At the r2SCAN level, Ba₃Cu₂O₅ [#123] shows a magnetic moment per atom of 0.00 μB per atom.